r²SCAN+rVV10 gives an F atom (bonded to Mo; one of 6 alike) of intact adsorbed MoF6 on clean InP(110) (coverage 0.68 × 10¹⁴ cm⁻²) a bond length F-Mo of 1.85 Å and a height above the adsorbate-free surface's top heavy atom of 3.7 Å.

r²SCAN+rVV10 gives an F atom (bonded to Mo; one of 5 alike) of intact adsorbed MoF6 on β-Si3N4(0001) with 6.0 OH and 6.0 NH per nm² (coverage 0.67 per nm²) (remark: the surface is metastable, as it has a lower form; a bond of the surface opens) a bond length F-Mo of 1.89 Å and a height above the adsorbate-free surface's top heavy atom of 2.1 Å.